{"compound": "NH₃-mediated oxidation of the Ge-H linkage of cluster GeH₂(SiH₃)-H (SiGe model) by H₂O₂ in H2O", "system": "3 further explicit waters, etchant at 1 mol/L, its parts already together, one-step oxidation", "method": "B3LYP-D4/C-PCM", "remark": "this method missed its lab check; B3LYP-D4 and ωB97M-V disagree, so the saddle may be misplaced; ωB97M-V's barriers for Ge and SiGe are far above those from measured etch rates", "Gibbs energy rise at 25 °C (between the two points that set ωB97M-V's barrier) [kJ/mol]": 124.2}